Relaxed structures from a DFT study of CHOH adsorbed on Mo(110) precovered with 2.3 (EtCp) per nm²

They can include metastable forms and reference structures, such as a clean host or a free molecule. Learned potentials proposed many of the starting structures, and made any amorphous part.

A slab (C29H38Mo100O), relaxed in rev-vdW-DF2 with the first 50 atoms held:
168
Lattice="13.6343 0 0 -4.5448 12.8545 0 0 0 25" pbc="T T F"
Mo 0 0 6
Mo 2.727 0 6
Mo 5.454 0 6
Mo 8.181 0 6
Mo 10.907 0 6
Mo -0.909 2.571 6
Mo 1.818 2.571 6
Mo 4.545 2.571 6
Mo 7.272 2.571 6
Mo 9.998 2.571 6
Mo -1.818 5.142 6
Mo 0.909 5.142 6
Mo 3.636 5.142 6
Mo 6.363 5.142 6
Mo 9.089 5.142 6
Mo -2.727 7.713 6
Mo 0 7.713 6
Mo 2.727 7.713 6
Mo 5.454 7.713 6
Mo 8.181 7.713 6
Mo -3.636 10.284 6
Mo -0.909 10.284 6
Mo 1.818 10.284 6
Mo 4.545 10.284 6
Mo 7.272 10.284 6
Mo 0.909 1.286 8.226
Mo 3.636 1.286 8.226
Mo 6.363 1.286 8.226
Mo 9.089 1.286 8.226
Mo 11.816 1.286 8.226
Mo 0 3.856 8.226
Mo 2.727 3.856 8.226
Mo 5.454 3.856 8.226
Mo 8.181 3.856 8.226
Mo 10.907 3.856 8.226
Mo -0.909 6.427 8.226
Mo 1.818 6.427 8.226
Mo 4.545 6.427 8.226
Mo 7.272 6.427 8.226
Mo 9.999 6.427 8.226
Mo -1.818 8.998 8.226
Mo 0.909 8.998 8.226
Mo 3.636 8.998 8.226
Mo 6.363 8.998 8.226
Mo 9.089 8.998 8.226
Mo -2.727 11.569 8.226
Mo 0 11.569 8.226
Mo 2.727 11.569 8.226
Mo 5.454 11.569 8.226
Mo 8.181 11.569 8.226
Mo 5.481 0.007 10.444
Mo 8.196 0.006 10.444
Mo 9.996 2.571 10.434
Mo 3.648 5.122 10.42
Mo 0.023 7.716 10.436
Mo 5.463 7.701 10.411
Mo -0.907 10.264 10.438
Mo 7.261 10.26 10.444
Mo -4.54 12.849 10.408
Mo 1.798 2.581 10.453
Mo 4.511 2.566 10.451
Mo 7.254 2.597 10.46
Mo 12.71 2.577 10.484
Mo 0.928 5.146 10.48
Mo 9.109 5.127 10.475
Mo -1.799 5.168 10.459
Mo 6.359 5.154 10.461
Mo -2.73 7.733 10.464
Mo 2.74 7.695 10.48
Mo 8.203 7.693 10.463
Mo 1.806 10.285 10.46
Mo 4.518 10.282 10.465
Mo 9.982 10.3 10.473
Mo -1.81 12.843 10.474
Mo 6.386 12.842 10.467
Mo 9.12 1.264 12.53
Mo 11.812 1.288 12.534
Mo -1.828 9.037 12.543
Mo 3.711 1.249 12.592
Mo 6.346 1.216 12.637
Mo 0.951 1.336 12.576
Mo 8.184 3.789 12.566
Mo -0.899 6.417 12.62
Mo 1.82 6.408 12.596
Mo 7.285 6.36 12.585
Mo 0.959 9.009 12.597
Mo 3.647 8.992 12.575
Mo 6.385 9.02 12.582
Mo -2.714 11.582 12.57
Mo 10.874 3.834 12.743
Mo 2.794 3.882 12.732
Mo 4.556 6.466 12.662
Mo 10.042 6.453 12.712
Mo 9.032 8.984 12.717
Mo -0.035 11.52 12.67
Mo 5.486 11.525 12.7
Mo 8.218 11.615 12.697
Mo 5.468 3.794 12.753
Mo -0.04 3.87 12.815
Mo 2.793 11.593 12.786
C 1.349 2.864 14.164
H 1.626 1.682 14.266
C 5.075 0.212 14.545
C 5.764 5.613 14.508
C 6.597 0.129 14.649
C 3.414 5.396 14.577
C -1.992 6.218 14.641
C 7.481 9.306 14.625
C 6.231 10.156 14.61
C 1.168 10.796 14.619
C 4.04 4.008 14.694
C -0.814 5.269 14.674
C 10.43 5.365 14.732
C 8.621 10.255 14.736
C 6.692 11.562 14.706
C 12.24 3.895 14.77
C 5.505 4.179 14.83
C 4.515 6.39 14.778
C 0.001 11.69 14.795
H 6.726 6.051 14.864
C 2.419 11.562 14.876
C 8.13 11.613 14.923
H 8.134 3.023 15.019
C 10.795 3.974 14.956
H 1.1 9.754 14.978
H 4.556 1.017 15.092
H 2.495 5.627 15.14
H 9.485 5.753 15.135
H 3.303 8.934 15.117
H -1.877 9.607 15.122
H 6.063 12.349 15.141
H 7.158 0.886 15.209
H 5.382 9.842 15.223
H 9.573 9.957 15.186
H -0.872 3.093 15.293
H 3.579 3.252 15.332
H 0.006 5.561 15.344
H -1.933 7.126 15.25
H 7.483 8.41 15.256
H 12.872 0.779 15.591
O 1.373 3.063 15.568
H 6.063 3.647 15.602
H -3.801 12.739 15.595
H 10.355 2.007 15.675
H 1.274 4.019 15.736
H 3.127 11.265 15.653
H -1.899 12.102 15.678
C 8.76 12.644 15.822
C 10.105 3.052 15.934
C -1.023 11.461 15.883
C 8.598 3.222 16.011
C 4.488 7.32 15.967
H 2.342 7.746 16.015
H 5.431 7.891 15.986
C 3.306 8.278 16.012
C -1.461 10.012 16.068
H 8.315 4.239 16.322
H -0.622 9.364 16.363
H 8.151 2.516 16.728
H -2.237 9.93 16.844
H -0.598 11.823 16.843
H 10.538 3.236 16.938
H 4.491 6.702 16.889
H 3.343 8.924 16.903
C 8.56 12.321 17.309
H 9.019 11.354 17.568
H 7.49 12.26 17.561
H -0.072 0.242 17.941

A slab (C29H38Mo100O), relaxed in rev-vdW-DF2 with the first 50 atoms held:
168
Lattice="13.6343 0 0 -4.5448 12.8545 0 0 0 25" pbc="T T F"
Mo 0 0 6
Mo 2.727 0 6
Mo 5.454 0 6
Mo 8.181 0 6
Mo 10.907 0 6
Mo -0.909 2.571 6
Mo 1.818 2.571 6
Mo 4.545 2.571 6
Mo 7.272 2.571 6
Mo 9.998 2.571 6
Mo -1.818 5.142 6
Mo 0.909 5.142 6
Mo 3.636 5.142 6
Mo 6.363 5.142 6
Mo 9.089 5.142 6
Mo -2.727 7.713 6
Mo 0 7.713 6
Mo 2.727 7.713 6
Mo 5.454 7.713 6
Mo 8.181 7.713 6
Mo -3.636 10.284 6
Mo -0.909 10.284 6
Mo 1.818 10.284 6
Mo 4.545 10.284 6
Mo 7.272 10.284 6
Mo 0.909 1.286 8.226
Mo 3.636 1.286 8.226
Mo 6.363 1.286 8.226
Mo 9.089 1.286 8.226
Mo 11.816 1.286 8.226
Mo 0 3.856 8.226
Mo 2.727 3.856 8.226
Mo 5.454 3.856 8.226
Mo 8.181 3.856 8.226
Mo 10.907 3.856 8.226
Mo -0.909 6.427 8.226
Mo 1.818 6.427 8.226
Mo 4.545 6.427 8.226
Mo 7.272 6.427 8.226
Mo 9.999 6.427 8.226
Mo -1.818 8.998 8.226
Mo 0.909 8.998 8.226
Mo 3.636 8.998 8.226
Mo 6.363 8.998 8.226
Mo 9.089 8.998 8.226
Mo -2.727 11.569 8.226
Mo 0 11.569 8.226
Mo 2.727 11.569 8.226
Mo 5.454 11.569 8.226
Mo 8.181 11.569 8.226
Mo 8.183 0.005 10.415
Mo 10.01 2.549 10.444
Mo 4.53 2.582 10.424
Mo 12.718 2.569 10.444
Mo 11.821 5.118 10.442
Mo 0.001 7.712 10.4
Mo 1.796 10.274 10.437
Mo 7.27 10.3 10.398
Mo 0.024 0.02 10.455
Mo 5.453 0.001 10.481
Mo 1.813 2.588 10.454
Mo 7.267 2.593 10.466
Mo 3.656 5.141 10.457
Mo 9.098 5.13 10.462
Mo 0.919 5.153 10.477
Mo 6.357 5.161 10.464
Mo 2.726 7.69 10.45
Mo 5.436 7.723 10.477
Mo 8.168 7.728 10.467
Mo 10.911 7.691 10.456
Mo -0.941 10.289 10.458
Mo 4.539 10.295 10.476
Mo 9.973 10.287 10.461
Mo -1.805 12.85 10.464
Mo 6.381 12.835 10.469
Mo 9.116 1.314 12.541
Mo 5.433 11.563 12.545
Mo 0.879 1.232 12.608
Mo 6.434 1.301 12.555
Mo 8.219 3.848 12.609
Mo 10.971 3.886 12.642
Mo 1.81 6.411 12.576
Mo 7.342 6.361 12.608
Mo 9.995 6.403 12.626
Mo 9.103 8.943 12.555
Mo -1.869 9.025 12.57
Mo 0.893 9.049 12.577
Mo 6.311 8.983 12.648
Mo 11.853 1.233 12.673
Mo 3.663 1.312 12.669
Mo 2.752 3.849 12.669
Mo 5.46 3.848 12.72
Mo 0.032 3.865 12.72
Mo -0.909 6.521 12.653
Mo 4.551 6.46 12.665
Mo 3.531 9.024 12.661
Mo 0.002 11.532 12.716
Mo 8.133 11.482 12.696
Mo -2.749 11.586 12.706
Mo 2.746 11.628 12.722
C 6.081 7.478 14.092
C 11.455 5.434 14.507
C 0.962 0.064 14.627
C -0.28 0.92 14.625
C 5.396 2.11 14.562
C 12.064 4.043 14.645
C 0.177 5.634 14.579
H 6.982 6.953 14.578
C 1.994 9.224 14.619
C 0.793 10.142 14.62
C 3.157 2.705 14.749
C 3.977 3.93 14.748
C 3.18 10.111 14.716
C -4.058 11.515 14.716
C 1.33 11.529 14.728
C 7.663 12.839 14.712
C 4.044 1.545 14.793
C -0.108 4.206 14.829
C -1.07 6.423 14.764
H 6.288 1.523 14.86
C 5.406 3.564 14.862
H 8.182 4.355 14.949
O 4.947 6.975 14.893
C 2.776 11.493 14.932
C 8.138 11.48 14.922
H 10.514 5.645 15.046
H 1.128 6.051 14.967
H 11.242 0.288 15.133
H 4.357 7.736 15.062
H -2.202 9.039 15.066
H 2.167 2.676 15.205
H 11.555 3.275 15.24
H 3.623 4.858 15.201
H 1.943 8.322 15.24
H 4.134 9.793 15.158
H -0.059 9.865 15.246
H -3.442 10.723 15.152
H 0.749 12.316 15.211
H 1.79 0.378 15.27
H -0.282 1.801 15.271
H 3.851 0.712 15.474
H 6.385 10.409 15.541
H 7.896 0.593 15.647
H 0.447 3.647 15.588
H 7.869 9.474 15.621
H 4.625 12.24 15.685
H 7.978 2.779 15.784
C 7.453 10.479 15.814
C 7.757 3.854 15.851
C -1.141 7.357 15.949
H 10.364 7.872 15.865
C -2.285 8.36 15.941
C 3.546 12.386 15.873
C 6.266 4.146 15.964
H 6.1 5.233 16.006
H -0.18 7.894 16.022
H 8.311 4.26 16.713
H -2.277 8.984 16.85
H 5.899 3.741 16.931
H -1.21 6.739 16.869
C 7.597 10.838 17.3
C 3.229 12.095 17.346
H 7.148 11.82 17.515
H 8.657 10.883 17.593
H 3.456 11.047 17.598
H 2.164 12.27 17.561
H 7.099 10.09 17.934
H 3.822 12.741 18.012

A slab (C29H38Mo100O), relaxed in rev-vdW-DF2 with the first 50 atoms held:
168
Lattice="13.6343 0 0 -4.5448 12.8545 0 0 0 25" pbc="T T F"
Mo 0 0 6
Mo 2.727 0 6
Mo 5.454 0 6
Mo 8.181 0 6
Mo 10.907 0 6
Mo -0.909 2.571 6
Mo 1.818 2.571 6
Mo 4.545 2.571 6
Mo 7.272 2.571 6
Mo 9.998 2.571 6
Mo -1.818 5.142 6
Mo 0.909 5.142 6
Mo 3.636 5.142 6
Mo 6.363 5.142 6
Mo 9.089 5.142 6
Mo -2.727 7.713 6
Mo 0 7.713 6
Mo 2.727 7.713 6
Mo 5.454 7.713 6
Mo 8.181 7.713 6
Mo -3.636 10.284 6
Mo -0.909 10.284 6
Mo 1.818 10.284 6
Mo 4.545 10.284 6
Mo 7.272 10.284 6
Mo 0.909 1.286 8.226
Mo 3.636 1.286 8.226
Mo 6.363 1.286 8.226
Mo 9.089 1.286 8.226
Mo 11.816 1.286 8.226
Mo 0 3.856 8.226
Mo 2.727 3.856 8.226
Mo 5.454 3.856 8.226
Mo 8.181 3.856 8.226
Mo 10.907 3.856 8.226
Mo -0.909 6.427 8.226
Mo 1.818 6.427 8.226
Mo 4.545 6.427 8.226
Mo 7.272 6.427 8.226
Mo 9.999 6.427 8.226
Mo -1.818 8.998 8.226
Mo 0.909 8.998 8.226
Mo 3.636 8.998 8.226
Mo 6.363 8.998 8.226
Mo 9.089 8.998 8.226
Mo -2.727 11.569 8.226
Mo 0 11.569 8.226
Mo 2.727 11.569 8.226
Mo 5.454 11.569 8.226
Mo 8.181 11.569 8.226
Mo 0.018 0.001 10.444
Mo 7.262 2.55 10.448
Mo 12.715 2.558 10.441
Mo 0.925 5.151 10.442
Mo 9.094 5.154 10.425
Mo -0.022 7.71 10.44
Mo 2.708 7.732 10.433
Mo 5.436 7.714 10.441
Mo -0.906 10.255 10.438
Mo 7.28 10.285 10.435
Mo 0.921 12.849 10.403
Mo 10.909 0.004 10.481
Mo 1.8 2.579 10.46
Mo 4.527 2.572 10.461
Mo 9.979 2.581 10.47
Mo -1.805 5.124 10.469
Mo 3.66 5.127 10.454
Mo 6.388 5.122 10.465
Mo 8.159 7.728 10.482
Mo 10.898 7.706 10.467
Mo -3.633 10.284 10.47
Mo 1.821 10.302 10.464
Mo 4.573 10.271 10.482
Mo -1.796 12.841 10.456
Mo 3.656 12.831 10.465
Mo 0.949 1.262 12.529
Mo 11.796 1.318 12.542
Mo 10.896 3.863 12.537
Mo 7.348 6.415 12.545
Mo 3.615 1.326 12.563
Mo 6.376 1.329 12.588
Mo 1.78 6.372 12.592
Mo 4.616 6.423 12.556
Mo 10.02 6.449 12.569
Mo 3.595 8.948 12.596
Mo -1.765 9.031 12.648
Mo 2.759 11.547 12.601
Mo -2.674 11.555 12.578
Mo 8.252 11.607 12.646
Mo 0.031 11.659 12.64
Mo 9.025 1.265 12.706
Mo -0.018 3.792 12.702
Mo 5.469 3.837 12.711
Mo 2.736 3.903 12.71
Mo 8.227 3.883 12.714
Mo -0.875 6.373 12.677
Mo 0.914 8.981 12.696
Mo 9.055 8.984 12.73
Mo 5.457 11.536 12.724
Mo 6.377 9.039 12.815
C 4.911 8.03 14.081
C -1.219 10.574 14.518
C 7.451 1.536 14.638
C 6.253 2.455 14.63
C 1.904 5.242 14.626
C 0.651 6.079 14.628
H 5.045 7.026 14.597
C -0.61 9.183 14.643
C 1.142 10.767 14.557
C 8.637 2.414 14.743
C 1.445 3.831 14.718
C 6.792 3.837 14.738
C -0.485 5.133 14.72
C 7.638 9.448 14.741
C 8.834 10.343 14.683
C 6.445 10.407 14.7
C 7.002 11.792 14.719
C 0.849 9.342 14.806
C -0.103 11.559 14.752
C 0.004 3.777 14.916
C 8.233 3.796 14.94
O 3.906 8.747 14.872
H 2.093 11.184 14.946
C 8.432 11.725 14.864
H 4.256 9.656 15.017
H 3.236 1.273 15.056
H -1.45 5.427 15.149
H 9.78 9.998 15.11
H -2.122 10.798 15.105
H 6.437 12.638 15.12
H 7.41 0.628 15.249
H 9.584 2.071 15.18
H 5.39 2.181 15.243
H 2.071 3.046 15.153
H 6.208 4.651 15.181
H 2.742 5.579 15.246
H -1.114 8.406 15.229
H 0.645 6.965 15.264
H 9.056 12.503 15.302
H 11.891 2.671 15.489
H 8.742 5.785 15.546
H 1.46 8.742 15.482
H 5.713 10.215 15.498
H -0.233 1.766 15.594
H 10.078 4.642 15.601
H 8.618 7.827 15.724
C -0.682 2.756 15.787
C 9 4.75 15.817
H 6.859 7.698 15.769
H 2.243 0.102 15.944
C 7.692 8.413 15.864
C -0.161 12.497 15.935
H 5.333 0.203 15.979
C 3.216 0.619 15.954
H 3.249 1.267 16.844
H -0.191 11.883 16.86
C -0.581 3.093 17.282
C 8.74 4.512 17.312
C 7.694 9.029 17.268
H 8.534 9.729 17.398
H -1.061 4.06 17.499
H 6.764 9.585 17.466
H 0.471 3.161 17.598
H 9.022 3.489 17.605
H 7.674 4.648 17.551
H 12.56 2.323 17.894
H 9.32 5.215 17.928
H 7.784 8.246 18.037

A slab (C29H38Mo100O), relaxed in rev-vdW-DF2 with the first 50 atoms held:
168
Lattice="13.6343 0 0 -4.5448 12.8545 0 0 0 25" pbc="T T F"
Mo 0 0 6
Mo 2.727 0 6
Mo 5.454 0 6
Mo 8.181 0 6
Mo 10.907 0 6
Mo -0.909 2.571 6
Mo 1.818 2.571 6
Mo 4.545 2.571 6
Mo 7.272 2.571 6
Mo 9.998 2.571 6
Mo -1.818 5.142 6
Mo 0.909 5.142 6
Mo 3.636 5.142 6
Mo 6.363 5.142 6
Mo 9.089 5.142 6
Mo -2.727 7.713 6
Mo 0 7.713 6
Mo 2.727 7.713 6
Mo 5.454 7.713 6
Mo 8.181 7.713 6
Mo -3.636 10.284 6
Mo -0.909 10.284 6
Mo 1.818 10.284 6
Mo 4.545 10.284 6
Mo 7.272 10.284 6
Mo 0.909 1.286 8.226
Mo 3.636 1.286 8.226
Mo 6.363 1.286 8.226
Mo 9.089 1.286 8.226
Mo 11.816 1.286 8.226
Mo 0 3.856 8.226
Mo 2.727 3.856 8.226
Mo 5.454 3.856 8.226
Mo 8.181 3.856 8.226
Mo 10.907 3.856 8.226
Mo -0.909 6.427 8.226
Mo 1.818 6.427 8.226
Mo 4.545 6.427 8.226
Mo 7.272 6.427 8.226
Mo 9.999 6.427 8.226
Mo -1.818 8.998 8.226
Mo 0.909 8.998 8.226
Mo 3.636 8.998 8.226
Mo 6.363 8.998 8.226
Mo 9.089 8.998 8.226
Mo -2.727 11.569 8.226
Mo 0 11.569 8.226
Mo 2.727 11.569 8.226
Mo 5.454 11.569 8.226
Mo 8.181 11.569 8.226
Mo 5.473 0.018 10.447
Mo 4.521 2.574 10.449
Mo 7.257 2.605 10.449
Mo 9.994 2.569 10.432
Mo 3.648 5.124 10.42
Mo 0.018 7.713 10.434
Mo 5.462 7.71 10.409
Mo -0.912 10.273 10.443
Mo 7.256 10.264 10.447
Mo -4.542 12.852 10.406
Mo 1.818 2.574 10.46
Mo 12.713 2.575 10.477
Mo 0.927 5.138 10.484
Mo 9.105 5.136 10.465
Mo -1.803 5.164 10.458
Mo 6.355 5.165 10.457
Mo -2.728 7.734 10.463
Mo 2.74 7.692 10.463
Mo 8.197 7.698 10.462
Mo 1.802 10.29 10.456
Mo 4.521 10.283 10.46
Mo 9.977 10.296 10.477
Mo -1.81 12.831 10.474
Mo 6.385 12.84 10.47
Mo 3.659 12.853 10.454
Mo 9.107 1.266 12.543
Mo 11.808 1.288 12.529
Mo 8.174 3.809 12.548
Mo 0.915 8.948 12.541
Mo -1.823 9.008 12.543
Mo -2.726 11.573 12.546
Mo 6.362 1.238 12.611
Mo 0.941 1.336 12.562
Mo -0.912 6.39 12.647
Mo 1.814 6.394 12.599
Mo 7.278 6.378 12.583
Mo 4.551 6.503 12.645
Mo 3.599 9.018 12.572
Mo 6.375 9.045 12.587
Mo 3.732 1.225 12.693
Mo 5.464 3.844 12.716
Mo 10.865 3.831 12.707
Mo 2.789 3.869 12.738
Mo 10.03 6.452 12.706
Mo 9.039 8.976 12.711
Mo -0.009 11.503 12.711
Mo 5.467 11.536 12.714
Mo 2.732 11.59 12.713
Mo 8.225 11.613 12.696
Mo -0.042 3.868 12.817
C 1.343 2.864 14.174
H 1.499 1.674 14.296
C 5.753 5.724 14.521
C 6.482 0.102 14.636
C 5.234 0.946 14.65
C 3.414 5.437 14.575
C -2.054 6.162 14.647
C 7.477 9.299 14.623
C 6.26 10.196 14.618
C 4.092 0.007 14.742
C 4.072 4.071 14.693
C -0.881 5.205 14.694
C 10.363 5.316 14.719
C 8.649 10.204 14.724
C 1.468 11.545 14.717
C 6.775 11.587 14.713
C 12.163 3.836 14.789
C 5.535 4.282 14.803
C 4.485 6.465 14.771
C 10.718 3.923 14.925
H 6.703 6.182 14.878
C 0.027 11.5 14.925
C 8.216 11.579 14.922
H 2.489 5.644 15.138
H 9.413 5.693 15.121
H 3.273 9.04 15.05
H 3.135 0.302 15.188
H 5.411 9.913 15.245
H 9.6 9.873 15.16
H 2.088 10.756 15.154
H 6.177 12.393 15.156
H 7.321 0.423 15.263
H 5.234 1.838 15.279
H -0.945 3.019 15.284
H 3.626 3.304 15.329
H -1.998 7.067 15.262
H 7.451 8.402 15.252
H -0.074 5.49 15.381
H 10.17 1.935 15.514
H 8.833 3.084 15.511
H 6.14 3.744 15.539
H -1.732 10.443 15.546
H 13.151 0.727 15.586
O 1.379 3.082 15.578
H -0.257 9.476 15.567
H -3.627 12.522 15.623
H 1.305 4.042 15.731
C 9.903 2.977 15.772
C -0.657 10.48 15.802
C 8.923 12.552 15.828
C 4.412 7.414 15.943
H 2.263 7.855 15.897
C 3.233 8.377 15.941
H 5.354 7.984 15.99
H 3.237 9.02 16.836
H 4.383 6.808 16.873
C 10.107 3.216 17.275
C -0.482 10.787 17.296
C 8.664 12.258 17.312
H -0.907 11.77 17.548
H 7.59 12.316 17.544
H 11.161 3.07 17.555
H 9.824 4.243 17.551
H 0.584 10.8 17.571
H 9.012 11.249 17.581
H 0.101 0.13 17.95
H 9.495 2.522 17.871
H -0.984 10.028 17.916
